Calculated properties

crystal	space group	system	functional	remark	ionization potential [eV]
ZnGeAs2 (zinc germanium arsenide)	R3m	(11-20)-oriented surface, 4.0 Å slab	PBE	-	5.38
Sc2Se2Te	-	sheet	PBE	doubtful	5.47
frankdicksonite (barium fluoride)	-	(111)-oriented surface, 7.2 Å slab	WC	-	6.92
(11-20)-oriented ordered Mg0.5Zn0.5O surface	P3m1	8.2 Å slab	PBE	-	5.75
(110)-oriented Li2ClF surface	P4/mmm	4.8 Å slab	HSE06@PBE	doubtful: the cells may differ in a second way, such as a distortion that only some of them made, so their differences needn't come from the stated change	8.91
SnPt2SSe5	Cm	sheet, 1L	PBE+D3(BJ)	doubtful	5.49
Ga2Se3 (gallium(III) selenide)	R-3c	(0001)-oriented surface, 8.8 Å slab	PBEsol	-	5.93
WSSe	R3m	sheet, 2 layers	PBE+D3(BJ)	doubtful	4.34